DFT results

We ran PBEsol, harmonic on TiH3 in P63/mmc and found that its softest optical mode frequency at q = 0 in GGA-PBEsol (negative if unstable) is 169 cm^-1, its ω_max(Γ) (PBEsol, no NAC) is 1560 cm^-1, its lowest phonon frequency at cell-doubling q-points (PBEsol, negative if imaginary) is 117 cm^-1, its PBEsol minimum phonon frequency ω_min (negative if imaginary, otherwise set to 0) is -115 cm^-1 and its maximum phonon frequency (PBEsol) is 1625 cm^-1. When Sr2ZnSb2 in Pmma is calculated with HSE06, the theoretical VBM–CBM gap is 0.0 eV. When Ti2CrB6 in P6/mmm is calculated with r²SCAN, the ρ is 4.73 g/cc, the energy above the lowest-energy combination of other phases is 12 meV/atom, the E_coh is 6.40 eV per atom and the N(EF) is 0.18 per eV per atom. We ran HSE06 on MgZn2BeTe4 in Pc and found that its theoretical VBM–CBM gap is 2.8 eV. When VReO6 in R3 is calculated with r2SCAN+rVV10, the ΔHf is -2.0 eV per atom. When LiBePO4 in Cc is calculated with HSE06, the theoretical VBM–CBM gap is 8.0 eV. We ran r²SCAN on Sr8Rh5 in Pm-3m and found that its ρ is 5.29 g/cc, its energy above the lowest-energy combination of other phases is 113 meV/atom, its E_coh is 3.30 eV per atom and its N(EF) is 0.84 per eV per atom. We ran r²SCAN on Eu2Rh3Ir in P6_3/mmc and found that its modulus of rigidity (G) is 57 GPa and its E is 150 GPa.